r²SCAN predicts that Cd6S2SeTe3 (P3m1) (+2% uniaxial strain along [0001]) has a volume of 31 Å³/atom.
PET-MAD-S 1.6 (machine-learned potential) predicts that ordered Sn$_{0.5}$Si$_{0.5}$C$_{7}$ (R3m) has a volume of 7 Å³/atom.
GGA-PBEsol gives Al$_{9}$Cu$_{4}$Ni$_{2}$ (P$\bar{3}$m1) a volume of 14 Å³/atom.
SevenNet-0 (machine-learned potential) predicts that Sc$_{2}$GeO$_{4}$ (Fd$\bar{3}$m) has a volume of 14 Å³/atom.